Calculated properties

Ruddlesden-Popper Sr3Fe2O6 in I4/mmm was studied in r2SCAN+U (on a learned potential's structures, which DFT didn't relax again where its forces were small, with any size correction from that potential's own relaxations) (remark: here with no correction for the supercell's size), where its diffusion barrier of oxygen vacancies along the easiest route equals 0.60 eV. Within r2SCAN+U+rVV10 (on a learned potential's structures, which DFT didn't relax again where its forces were small, with any size correction from that potential's own relaxations), B-site ordered inverse spinel NiFe$_{2}$O$_{4}$ in #91 (ion: O, by: vacancy, directions: 1) (remark: here with no correction for the supercell's size) is found to have a diffusion barrier of oxygen vacancies along the easiest route of 0.92 eV.